excess nitrogen atom in a-Al60Ti40, cell average, transition state limiting the easiest long-range path
functional: r²SCAN
remark: a learned potential made the glass
d_min(N–host): 1.86 Å
nitrogen coordination number: 4.7